Calculated properties

With PBEsol + Kubo-Greenwood, we obtain for a random distribution of Ga on the W sublattice of cubic W (Im-3m) (3.0 per 100 lattice sites, atoms at rest, averaged over directions) (remark: spin-orbit coupling, which is left out, would probably raise it) a residual electrical resistivity of 24.3 μΩ·cm and a residual resistivity per unit defect concentration of 8.1 μΩ cm per % of sites.
With PBEsol + Kubo-Greenwood, we obtain for a random distribution of Ti on the Rh sublattice of cubic Rh (Fm-3m) (12.0 per 100 lattice sites, atoms at rest, averaged over directions) a residual electrical resistivity of 34.9 μΩ·cm and a residual resistivity per unit defect concentration of 2.9 μΩ cm per % of sites.
Calculations on randomly placed Ru atoms on Mo sites in Mo (Im-3m) (3.0 per 100 lattice sites, atoms at rest, averaged over directions) with r2SCAN + Kubo-Greenwood on PBEsol geometries yield a residual electrical resistivity of 7.2 μΩ·cm and a residual resistivity per unit defect concentration of 2.4 μΩ cm per % of sites.
With PBEsol + Kubo-Greenwood, we obtain for a random distribution of Ar on the Ru sublattice of cubic RuAl (Pm-3m) (2.8 per 100 lattice sites, or 6% of the Ru sites, atoms at rest, averaged over directions) a residual electrical resistivity of 44.0 μΩ·cm and a residual resistivity per unit defect concentration of 16 μΩ cm per % of sites.
Calculations on a random distribution of Sn on the Ru sublattice of hexagonal Ru (P63/mmc) (3.1 per 100 lattice sites, atoms at rest, averaged over directions) with r2SCAN + Kubo-Greenwood on PBEsol geometries yield a residual electrical resistivity of 24.4 μΩ·cm and a residual resistivity per unit defect concentration of 7.8 μΩ cm per % of sites.
With PBEsol + Kubo-Greenwood, we obtain for a random distribution of Cu on the Si sublattice of cubic NiSi2 (Fm-3m) (12.1 per 100 lattice sites, or 18% of the Si sites, atoms at rest, averaged over directions) (remark: over 15% unsure, as the sampled cells differ) a residual electrical resistivity of 44.2 μΩ·cm and a residual resistivity per unit defect concentration of 3.7 μΩ cm per % of sites.
Calculations on a-W30Si45N25 (melt-quenched, atoms at rest) with r2SCAN + Kubo-Greenwood on PBEsol geometries (remark: this method missed its lab check on glasses; the true value may be far higher, owing to localization; glasses richer in Si come out far too low; quenched so fast that a real film may be bonded otherwise; not fully relaxed; a learned potential made the glass) yield a ρ0 of 416 μΩ·cm.
With r2SCAN + Kubo-Greenwood on PBEsol geometries, we obtain for a random distribution of Hf on the Ir sublattice of cubic Ir (Fm-3m) (2.9 per 100 lattice sites, atoms at rest, averaged over directions) (remark: spin-orbit coupling, which is left out, would probably raise it) a residual electrical resistivity of 9.7 μΩ·cm and a residual resistivity per unit defect concentration of 3.4 μΩ cm per % of sites.
With r2SCAN + Kubo-Greenwood on PBEsol geometries, we obtain for a random distribution of Nb on the Ti sublattice of orthorhombic TiSi2 (Fddd) (6.2 per 100 lattice sites, or 19% of the Ti sites, atoms at rest, averaged over directions) (remark: the extrapolation to zero broadening is over 20% unsure) a residual electrical resistivity of 10.6 μΩ·cm and a residual resistivity per unit defect concentration of 1.7 μΩ cm per % of sites.
Calculations on a random distribution of Sb on the Al sublattice of cubic Al3Sc (Pm-3m) (12.0 per 100 lattice sites, or 16% of the Al sites, atoms at rest, averaged over directions) with PBEsol + Kubo-Greenwood yield a residual electrical resistivity of 36.5 μΩ·cm and a residual resistivity per unit defect concentration of 3.0 μΩ cm per % of sites.
Calculations on randomly placed Sc atoms on Al sites in Sc2Al (P63/mmc) (5.9 per 100 lattice sites, or 18% of the Al sites, atoms at rest, averaged over directions) with PBEsol + Kubo-Greenwood yield a residual electrical resistivity of 166 μΩ·cm and a residual resistivity per unit defect concentration of 28 μΩ cm per % of sites.
Calculations on a-W72B18N10 (melt-quenched, atoms at rest) with r2SCAN + Kubo-Greenwood on PBEsol geometries (remark: this method missed its lab check on glasses; a learned potential made the glass) yield a ρ0 of 163 μΩ·cm.
With r2SCAN + Kubo-Greenwood on PBEsol geometries, we obtain for a random distribution of Sb on the Si sublattice of cubic CoSi2 (Fm-3m) (2.9 per 100 lattice sites, or 4% of the Si sites, atoms at rest, averaged over directions) (remark: the extrapolation to zero broadening is over 20% unsure) a residual electrical resistivity of 3.3 μΩ·cm and a residual resistivity per unit defect concentration of 1.1 μΩ cm per % of sites.
With r2SCAN + Kubo-Greenwood on PBEsol geometries, we obtain for a-W72N18O10 (melt-quenched, atoms at rest) (remark: this method missed its lab check on glasses; a learned potential made the glass) a ρ0 of 182 μΩ·cm.
Calculations on a-Ru60Ta15N25 (melt-quenched, atoms at rest) with r2SCAN + Kubo-Greenwood on PBEsol geometries (remark: this method missed its lab check on glasses; its elements have begun to separate, so it may depend on the cell's size; a learned potential made the glass) yield a ρ0 of 155 μΩ·cm.